## RuMnNbTi (space group P4mm, #99)
PET-OMat-S (machine-learned potential) results
bulk modulus: 203 GPa

## Mg5ZnGa6 (space group Immm), (001) surface, 6.3 Å film
HSE06 results
work function: 3.82 eV

## Mo2NbTi (space group P4/mmm, #123), Fe-on-Mo substitution (Fe_{Mo}), 1-in-16 replacement
PBEsol results
substitution energy: -0.25 eV

## ordered AlAs0.75P0.25 (space group Pm-3m, #221)
LDA results
energy of formation: -0.27 eV per atom

## In4CuAg2 (100) surface (space group C2/m, #12), 11.9 Å thick layer
r2SCAN+SOC results
remark: doubtful
work function: 3.92 eV

## Bi2GaHf6 (space group P-62m, #189), neutral Hf vacancy (V_{Hf}) (12-fold site), supercell size: 27 atoms
r2SCAN results
mean outward shift of the defect site's first shell of neighbours: -0.054 Å
largest shift of a host atom: 0.494 Å

## Ti5Sb3, film, in (101) orientation,, roughly 7 Å in thickness, outermost Ti sites occupied by Zr
PBEsol results
mean distance to the nearest neighbour: 2.727 Å
height between the outermost atoms: 6.020 Å
distance from a replaced site to the nearest atom of the rest of the film: 2.849 Å

## CoMgGe (100) surface (space group P4/nmm, #129), 9.6 Å thick layer
HSE06 results
remark: doubtful: it includes the strain energy of another functional's geometry
surface energy: 1.64 J/m²

## MgCaN12 (space group F222, #22)
r2SCAN results
density: 2.284 g/cm³
mean distance to the nearest neighbour: 1.353 Å
lattice constant a: 5.770 Å
lattice constant b: 10.67 Å
lattice constant c: 10.98 Å
mean distance from Ca to its 8 nearest neighbours: 2.545 Å

## NbZrO4 (001) surface (space group C2/m, #12), 12.8 Å thick layer
r2SCAN+D3(BJ) results
remark: doubtful: a missing or small moment may come from starting with too little spin, or none
work function: 2.32 eV

## D0c AlPt3, vanadium-on-Al substitution, 1-in-8 replacement
r2SCAN results
lattice constant a: 5.490 Å
lattice constant c: 7.819 Å
mean distance from the doped site to its 12 nearest neighbours: 2.729 Å
change in volume per atom: -0.172 %

## NiCo2ScC (space group P4/mmm, #123)
optB88-vdW results
density of states within about 0.4 eV of the Fermi level: 0.677 states/eV per atom

## GaInBP3 (space group Cm, #8)
PBEsol results
lowest optical phonon at the zone centre (negative if imaginary): 75.42 cm⁻¹

## Y2MnZrS6 (space group R3), neutral S vacancy (site 2 of 2), 30-atom cell
r2SCAN results
mean outward shift of the defect site's first shell of neighbours: 0.119 Å
largest shift of a host atom: 0.229 Å

## MgInCl3 (space group Pm-3m), neutral Mg-on-In antisite, 40-atom cell
r2SCAN+rVV10 results
remark: doubtful: the cell's symmetry or starting geometry may have kept it from a lower structure
net spin moment of the cell: 1 μB
largest spin moment on one atom: 0.691 μB

## ordered Sr0.5Ca0.5PbTe2 (space group P2/m, #10), Al-on-Pb substitution (Al_{Pb}) (site 1 of 2), 1-in-8 replacement
vdW-DF results
remark: doubtful: the moment doesn't fit the electron count, so bands are partly filled on this k-mesh
net spin moment of the cell: 0.734 μB
largest spin moment on one atom: 0.265 μB

## Ni9ScGe2 (space group P4/mmm, #123)
HSE06 results
density of states within about 0.4 eV of the Fermi level: 0.475 states/eV per atom

## PdIrNb2 (110) surface (space group P4/mmm, #123), 7.9 Å thick layer
LDA results
remark: doubtful: it includes the strain energy of another functional's geometry
surface energy: 2.90 J/m²

## Pt3CoFe4 (space group C2/m, #12), Cu-on-Pt substitution (Cu_{Pt}) (next to 4 Co and 8 Fe), 1-in-12 replacement
r2SCAN+rVV10 results
remark: doubtful: the cells may differ in a second way, such as a distortion that only some of them made, so their differences needn't come from the stated change
density of states within about 0.4 eV of the Fermi level: 0.581 states/eV per atom
spin polarisation near the Fermi level: -56.37 %
net spin moment of the cell: 60.68 μB
largest spin moment on one atom: 3.273 μB

## ZnNi2Co (100) surface (space group I4/mmm, #139), 7.1 Å thick layer
PBEsol results
surface energy: 2.29 J/m²

## Sn2AlLa9 (space group P4/mmm, #123), neutral Al antisite on the La site (Al_{La}) (site 1 of 4), 24-atom supercell, elemental reference states
BLYP results
remark: doubtful: it includes the strain energy of another functional's geometry
defect formation energy: -0.74 eV

## Ga4Pd3Pt (space group R3, #146), In-on-Ga substitution (In_{Ga}) (next to 6 Ga, 6 Pd and 1 Pt), 1-in-16 replacement
r2SCAN+SOC results
density of states within about 0.4 eV of the Fermi level: 0.253 states/eV per atom

## HgCu2SiS2Te2 (space group C2, #5), Ag-on-Cu substitution (Ag_{Cu}), 1-in-8 replacement
PBEsol results
substitution energy: 0.22 eV

## TaW2Mo (space group Fm-3m), neutral W vacancy, 32-atom cell
HSE06 results
density of states within about 0.4 eV of the Fermi level: 0.457 states/eV per atom

## ScInGaN3 (space group P3m1), neutral Ga vacancy (site 2 of 2), 36-atom cell, from the pure elements
SevenNet-0+D3(BJ) (machine-learned potential) results
defect formation energy: 6.44 eV

## AgLa2As2O (space group C2/m, #12)
r2SCAN results
volume: 22.5 Å³ per atom

## ordered Ge0.75Si0.25 (space group P2_1/m, #11), As-on-Ge substitution (As_{Ge}) (site 4 of 6), 1-in-24 replacement
vdW-DF2 results
remark: doubtful: it includes the strain energy of another functional's geometry
substitution energy: 0.41 eV

## Sn2Ni8Sb (001) surface (space group Immm, #71), 5.5 Å thick layer
N12 results
calculated band gap: 0.00 eV

## AlIn2N2P (010) surface (space group Imm2, #44), 5.0 Å thick layer
PBEsol results
surface energy: 0.36 J/m²

## AlNb2C MAX phase, Ca-on-Nb substitution (Ca_{Nb}), 25% Ca substitution
PBEsol results
density of states within about 0.4 eV of the Fermi level: 0.548 states/eV per atom

## Ti4PbZnN2 (space group P-6m2, #187), neutral Ti vacancy (V_{Ti}) (site 1 of 2), supercell size: 32 atoms
BEEF-vdW results
density of states within about 0.4 eV of the Fermi level: 0.628 states/eV per atom

## PtTi2 (100) surface (space group I4/mmm, #139), 6.3 Å thick layer
HSE06 results
remark: doubtful: it includes the strain energy of another functional's geometry
surface energy: 2.25 J/m²